Computed values

monoclinic LuSiB3O8 in P21/c, #14 | r2SCAN meta-GGA | mass per unit volume 4.98 g/cm³ | energy above the convex hull of competing phases 27 meV per atom | E_coh per atom 6.82 eV per atom
monoclinic Cs2CdBr4 in P21/m, #11 | r²SCAN+rVV10 | mass per unit volume 4.25 g/cm³ | energy above the convex hull of competing phases 22 meV per atom | E_coh per atom 2.90 eV per atom
GaNbTe in P4/nmm | r²SCAN+rVV10 | volume 19.5 Å³ per atom
cubic CsBaAs in F-43m, #216 | an independent-particle absorption spectrum (r²SCAN+rVV10, shifted to HSE06's gap) | ε_∞ (IPA) 6.60 | long-wavelength birefringence in the independent-particle approximation 0.000 | long-wavelength refractive index (IPA) 2.57 | spread in the absorption edge across light polarizations 0.00 eV | calculated optical absorption edge minus bandgap 0.34 eV
orthorhombic MgAgZn in Imma, #74 | DFT (PBEsol) | mass per unit volume 6.40 g/cm³ | density of states at the Fermi level 0.26 per eV per atom
trigonal Hf2Ge2Te5Se in P3m1, #156 | r²SCAN+rVV10 | volume 29.1 Å³ per atom
SrBe2N2 in I4/mcm, temperature: 300 | Boltzmann equation in r²SCAN | directionally averaged lattice thermal conductivity κ_L at 300 K from the r2SCAN phonon BTE 15.63 W/mK
BiZnF6 in R-3 | r²SCAN+rVV10 | mass per unit volume 5.78 g/cm³ | energy above the convex hull of competing phases 66 meV per atom | E_coh per atom 3.54 eV per atom | density of states at the Fermi level 0.34 per eV per atom
triclinic Mg5TaO3N3 in P1, #1 | at 0 K, r²SCAN | max. clamped EO coefficient r_ij 120.69 pm/V | maximum n³r (clamped) 1691.1 pm/V | maximum ratio of clamped n³r to the dielectric constant in the field direction 23.59 pm/V
half-Heusler TiIrSb | r²SCAN+rVV10 | magnetic moment 0.00 μ_B/atom
Hf3Mo3BeAs2 in P-62m | DFT (PBEsol) | magnetic moment 0.00 μ_B/atom
β-ThSi2 | r²SCAN, for the best-conducting or the mean polarisation (remark: above a zero of ε1 at 3.50 eV that is too damped to count) | energy ħω_pl of the lowest plasma resonance (highest-conductivity or mean polarisation) 15.60 eV